HSE06 on r2SCAN geometries gives a Zn atom (bonded to 4 O; 3.95 Å from the defect) at an O vacancy holding two H (charge 0; as two H on metals; the missing O was bonded to 1 In, 1 Ga and 1 Zn; nearest metals Ga at 1.9 Å, Zn at 2.3 Å, In at 2.5 Å, Ga at 2.8 Å and Ga at 3.1 Å) in amorphous InGaZnO4 (remark: such values missed their lab check; a learned potential made the glass; includes a lasting rearrangement of the glass) a quadrupole coupling C_Q of ⁶⁷Zn of 27.6 MHz.